DFT results

compound	symmetry	system	theory	result
BaZnGa	Imm2	on the lattice of SrZnGa	HSE03+SOC	density of states within about 0.2 eV of the Fermi level 0.445 states/eV per atom
Sb4AlN5	No. 160	-	r²SCAN+D3(BJ)	volume 18.2 Å³/atom